* OH-terminated α-cristobalite SiO₂(101), 4.9 single SiOH/nm², reaction O-Mn(iPr-amd)* + H2O + H2O → O-Mn(OH)* + HiPr-amd + H2O (co-reactant's ligand exchange; following O-H* + Mn(iPr-amd)2 → O-Mn(iPr-amd)* + HiPr-amd; the grafted Mn is bonded to one O and one OH of the surface; iPr-amd = N,N'-diisopropylacetamidinato), A = 1.63 nm² per surface cell: r2SCAN+rVV10 Mn-N distance at the transition state (a bond that the reaction breaks, longer of two) 2.39 Å, lower bound on the transition state's imaginary frequency 1040 cm-1